Calculated properties

In3WO6 (space group Cm, monoclinic) by DFT-r2SCAN → total magnetic moment per atom 0.00 μ_B/atom
Ga3N2 (space group P-4m2) by DFT-r2SCAN → total magnetic moment per atom 0.00 μ_B/atom
AuTaSe (space group P2/m, monoclinic) by r²SCAN+rVV10 → total magnetic moment per atom 0.00 μ_B/atom
Be2B6O11 (space group P-1, triclinic) by DFT-r2SCAN → total magnetic moment per atom 0.00 μ_B/atom
Zn3WO5 (space group P3) by DFT-r2SCAN → total magnetic moment per atom 0.00 μ_B/atom
Ni2OH2 (space group Cmm2, orthorhombic) by r²SCAN+rVV10 (remark: the magnetic order is undecided) → total magnetic moment per atom 0.30 μ_B/atom
Ca2Nb2O6F (space group Fd-3m, cubic) by DFT-PBEsol (remark: the magnetic order is undecided) → total magnetic moment per atom 0.08 μ_B/atom
NiW2O6 (space group Fm-3m) by r²SCAN+U (remark: the magnetic order is undecided) → total magnetic moment per atom 0.00 μ_B/atom
CaPbBi2O8 (space group P2) by DFT-r2SCAN → total magnetic moment per atom 0.00 μ_B/atom
Cu3MnO4 (space group C2/m, monoclinic) by r²SCAN+U (remark: the magnetic order is undecided) → total magnetic moment per atom 0.00 μ_B/atom
Mo4Ir5Ge (space group P21) by DFT-r2SCAN → total magnetic moment per atom 0.00 μ_B/atom
Na2ZrI6 (space group P-31m, trigonal) by r²SCAN+rVV10 → total magnetic moment per atom 0.00 μ_B/atom
CdGeN2 (cadmium germanium nitride) (space group I-42d, tetragonal) by r²SCAN+rVV10 → total magnetic moment per atom 0.00 μ_B/atom
AlVO2(BO3) (space group P-1) by r²SCAN+U (remark: the magnetic order is undecided) → total magnetic moment per atom 0.00 μ_B/atom
K3SnOF5 (space group P2_1, monoclinic) by DFT-r2SCAN → total magnetic moment per atom 0.00 μ_B/atom
NiSe (space group P42/mmc) by DFT-r2SCAN → total magnetic moment per atom 0.00 μ_B/atom
Zn2FeV3O11 (space group P-1, triclinic) by r²SCAN+U → total magnetic moment per atom 0.00 μ_B/atom
HgGa6SiAs8 (space group F-43m, cubic) by r²SCAN+rVV10 → total magnetic moment per atom 0.00 μ_B/atom
FePdTe2 (space group Pc, monoclinic) by DFT-r2SCAN → total magnetic moment per atom 0.00 μ_B/atom
Rb3NbTe4 (space group I-43m, cubic) by r²SCAN+rVV10 → total magnetic moment per atom 0.00 μ_B/atom
NiCr2ZrO6 (space group Pca21) by r²SCAN+U → total magnetic moment per atom 0.00 μ_B/atom
Co5NiGe3 (space group Pnma, orthorhombic) by DFT-r2SCAN (remark: the magnetic order is undecided) → total magnetic moment per atom 0.52 μ_B/atom
NbAsS5 (space group C2/m, monoclinic) by r²SCAN+rVV10 → total magnetic moment per atom 0.00 μ_B/atom
monoclinic copper(II) fluoride by DFT-r2SCAN → total magnetic moment per atom 0.00 μ_B/atom
Zn2Be3O3Te2 (space group P321) by DFT-r2SCAN → total magnetic moment per atom 0.00 μ_B/atom
ZnSnSb2 (zinc tin antimonide) (space group P-42c, tetragonal) by r²SCAN+rVV10 → total magnetic moment per atom 0.00 μ_B/atom
Mg3VN2Se2 (space group P2_1/m, monoclinic) by r²SCAN+rVV10 → total magnetic moment per atom 0.00 μ_B/atom
Y2MgSe4 (space group C2/m, monoclinic) by r²SCAN+rVV10 → total magnetic moment per atom 0.00 μ_B/atom
W2OsC (space group R-3m, rhombohedral) by DFT-r2SCAN → total magnetic moment per atom 0.00 μ_B/atom
ZrMnFe (space group P3m1, trigonal) by DFT-r2SCAN → total magnetic moment per atom 0.00 μ_B/atom
Ti2OSe2 (space group I4/mmm, tetragonal) by HSE06+D3 (remark: the magnetic order is undecided) → total magnetic moment per atom 0.00 μ_B/atom
RuSi3 (space group P2_1, monoclinic) by DFT-r2SCAN → total magnetic moment per atom 0.00 μ_B/atom